Simulation summary

PBEsol gives Al$_7$Ti$_3$(110) [C2/m] (7.5 Å thick) an electronic DOS in a window of about ±0.2 eV centered on the Fermi energy of 0.538 states/eV per atom.
r²SCAN gives the (101) surface of LaY4Al5 [P4/mmm] (10.6 Å film) an electronic DOS in a window of about ±0.2 eV centered on the Fermi energy of 0.652 states/eV per atom.
HSE12s gives CoCuSn$_2$(11$\bar{2}$0) [P$\bar{6}$m2] (6.0 Å thick) an electronic DOS in a window of about ±0.2 eV centered on the Fermi energy of 0.425 states/eV per atom, an electron spin polarization in an energy window around E$_F$ of 11.37 % and a largest single-site spin moment (m$_{max}$) of 1.986 μB.
HISS+SOC gives N$_5$Nb$_4$(100) [I4/m] (6.8 Å thick) an electronic DOS in a window of about ±0.2 eV centered on the Fermi energy of 0.201 states/eV per atom.
r²SCAN+SOC gives RhRuTiZn(110) [F$\bar{4}$3m] (4.3 Å thick) an electronic DOS in a window of about ±0.2 eV centered on the Fermi energy of 0.884 states/eV per atom.
r²SCAN+rVV10 gives AlCu$_5$Ni$_2$Pt$_2$ [C2] an electronic DOS in a window of about ±0.2 eV centered on the Fermi energy of 0.518 states/eV per atom.
PBEsol gives Ni$_3$Pt$_4$W$_2$(100) [C2/m] (8.1 Å thick) an electronic DOS in a window of about ±0.2 eV centered on the Fermi energy of 0.859 states/eV per atom.
MS0 gives D019 InNi$_3$ an electronic DOS in a window of about ±0.2 eV centered on the Fermi energy of 0.548 states/eV per atom, an electron spin polarization in an energy window around E$_F$ of -25.52 % and a largest single-site spin moment (m$_{max}$) of 0.521 μB.
HSE06 predicts that MoPt$_2$(100) [Immm] (5.5 Å thick) has an electronic DOS in a window of about ±0.2 eV centered on the Fermi energy of 0.303 states/eV per atom.
r²SCAN gives Al$_2$Ga$_2$Rh$_3$ [R$\bar{3}$m] an electronic DOS in a window of about ±0.2 eV centered on the Fermi energy of 0.458 states/eV per atom.
HSE06 gives a (101)-oriented slab of GeTh$_2$ (thickness of about 12 Å, with substitution of the outermost Ge by Sn) an electronic DOS in a window of about ±0.2 eV centered on the Fermi energy of 0.825 states/eV per atom.
HISS predicts that the (11-20) surface of Hf4BiAsP2 [P-6m2] (3.7 Å film) has an electronic DOS in a window of about ±0.2 eV centered on the Fermi energy of 0.347 states/eV per atom.
PBEsol+SOC gives the (100) surface of PuMn2Si2 [I4/mmm] (7.6 Å film) an electronic DOS in a window of about ±0.2 eV centered on the Fermi energy of 1.604 states/eV per atom, a largest single-site spin moment (m$_{max}$) of 4.715 μB and a maximum absolute site-resolved orbital moment m$_{orb}$ of 2.841 μB.
r²SCAN predicts that the (11-20) surface of Co2NiAl3 [P3m1] (5.4 Å film) has an electronic DOS in a window of about ±0.2 eV centered on the Fermi energy of 0.558 states/eV per atom, an electron spin polarization in an energy window around E$_F$ of -21.60 % and a largest single-site spin moment (m$_{max}$) of 1.983 μB.
HSE06 gives CaRu$_4$Y$_5$ [P4/mmm] an electronic DOS in a window of about ±0.2 eV centered on the Fermi energy of 0.485 states/eV per atom.
AM05 predicts that HfSi$_2$Ta$_3$(110) [Fmm2] (4.4 Å thick) has an electronic DOS in a window of about ±0.2 eV centered on the Fermi energy of 0.774 states/eV per atom.
HSE06 gives the (110) surface of Hf4MoPd [P4/mmm] (4.7 Å film) (remark: doubtful) an electronic DOS in a window of about ±0.2 eV centered on the Fermi energy of 0.709 states/eV per atom.
LDA gives a (100)-oriented slab of CaCd$_2$Cu$_9$ (thickness of about 8 Å, with substitution of the outermost Cd by Ag) an electronic DOS in a window of about ±0.2 eV centered on the Fermi energy of 0.369 states/eV per atom.
LDA predicts that Al$_{12}$Ti(001) [Im$\bar{3}$] (7.6 Å thick) has an electronic DOS in a window of about ±0.2 eV centered on the Fermi energy of 0.421 states/eV per atom.
HSE06 gives Fe$_2$NiPt [R$\bar{3}$m] an electronic DOS in a window of about ±0.2 eV centered on the Fermi energy of 0.472 states/eV per atom, an electron spin polarization in an energy window around E$_F$ of -44.99 % and a largest single-site spin moment (m$_{max}$) of 3.303 μB.
SOGGA predicts that CuMg$_3$Si$_2$Y$_3$ [P$\bar{6}$2m] has an electronic DOS in a window of about ±0.2 eV centered on the Fermi energy of 0.321 states/eV per atom.
r²SCAN gives a (001)-oriented slab of NiPd$_2$ (approx. thickness: 12 Å, orientation: {110} (parent cubic basis), substitution: Pt for outermost Pd) an electronic DOS in a window of about ±0.2 eV centered on the Fermi energy of 1.133 states/eV per atom, an electron spin polarization in an energy window around E$_F$ of -71.62 % and a largest single-site spin moment (m$_{max}$) of 1.080 μB.
BEEF-vdW gives the (001) surface of Ag2Cu [Fmmm] (16.4 Å film) an electronic DOS in a window of about ±0.2 eV centered on the Fermi energy of 0.270 states/eV per atom.
PBEsol gives a (110)-oriented slab of CoGaMnNb (thickness of about 10 Å, with substitution of the outermost Co by Ni) an electronic DOS in a window of about ±0.2 eV centered on the Fermi energy of 0.730 states/eV per atom, an electron spin polarization in an energy window around E$_F$ of -39.28 % and a largest single-site spin moment (m$_{max}$) of 2.775 μB.
r²SCAN+SOC predicts that the (110) surface of NbCuAl [I4mm] (8.1 Å film) has an electronic DOS in a window of about ±0.2 eV centered on the Fermi energy of 0.517 states/eV per atom.
LDA predicts that BaCu$_8$P$_4$(100) [P$\bar{1}$] (15.1 Å thick) has an electronic DOS in a window of about ±0.2 eV centered on the Fermi energy of 0.334 states/eV per atom.
PBEsol gives an isolated sheet of Sn$_2$Te$_3$ [R$\bar{3}$m] (3 layers thick) (remark: doubtful) an electronic DOS in a window of about ±0.2 eV centered on the Fermi energy of 0.520 states/eV per atom.
r²SCAN gives CoFeSb$_4$ [P2/m] an electronic DOS in a window of about ±0.2 eV centered on the Fermi energy of 0.209 states/eV per atom, an electron spin polarization in an energy window around E$_F$ of -19.05 % and a largest single-site spin moment (m$_{max}$) of 0.823 μB.
HISS predicts that Mo$_3$Nb$_4$V$_2$(10$\bar{1}$0) [P$\bar{3}$m1] (15.5 Å thick) has an electronic DOS in a window of about ±0.2 eV centered on the Fermi energy of 0.794 states/eV per atom.
r²SCAN predicts that Mo$_4$RhV$_5$(101) [P4/mmm] (11.9 Å thick) has an electronic DOS in a window of about ±0.2 eV centered on the Fermi energy of 0.920 states/eV per atom.
SOGGA gives Cu$_2$In$_3$Mg$_3$Rh(10$\bar{1}$0) [P$\bar{6}$2m] (13.1 Å thick) (remark: doubtful) an electronic DOS in a window of about ±0.2 eV centered on the Fermi energy of 0.373 states/eV per atom.
HSEsol predicts that MnP-type nickel monosilicide(001) (13.8 Å thick) has an electronic DOS in a window of about ±0.2 eV centered on the Fermi energy of 0.260 states/eV per atom.